DFT results

According to r2SCAN-D4//ωB97X-D3(BJ), the gas-phase dissociation BiMe → Bi + CH3 (remark: not checked against measurements) has an energy required to break the bond at T = 0 K of 1.66 eV.
At the PBEsol ΔSCF on r2SCAN+rVV10 geometries level, a C atom (bonded to H, N and C; one of 2 alike) of intact adsorbed pyridine on bare CoSi2(111), ending in a Si-Co-Si trilayer (coverage 0.91 per nm²) (remark: its lab check passed, but had no case like this) shows a C 1s core-level binding energy (CLBE, Fermi-level reference, aligned to one measured peak) of 285.17 eV.
At the B2GP-PLYP-D3(BJ)//ωB97X-D3(BJ) level, the gas-phase dissociative ionization e⁻ + SiMe2(NHMe) → SiMe(NHMe)⁺ + CH3 + 2 e⁻ (remark: not checked against measurements) shows a thermochemical threshold at 0 K of 9.63 eV.
At the HSE06 on r2SCAN+rVV10 geometries level, 180° domain wall on (010) in ferroelectric orthorhombic Pca2_1 Hf₀.₅Zr₀.₅O₂ with Si substituted for Hf at the wall (tetragonal pattern preserved, polar layers aligned, layered cation ordering alternating along c, charge state 0, defect at (0, 0, 0) in the nonpolar parent cell, one defect per 53 Å² of wall area, wall motion with O remaining inside its cation tetrahedron) (remark: not checked against measurements; the defect partly reverses its neighbours) shows a ΔE‡ of the domain-wall step through the defect, easier direction of 0.065 eV, an Eb (wall step through the defect, harder direction) of 0.465 eV, an overall activation energy for the domain wall to cross the defect, easier direction of 0.992 eV and an overall energy barrier for the domain wall to pass the defect, harder direction of 0.993 eV.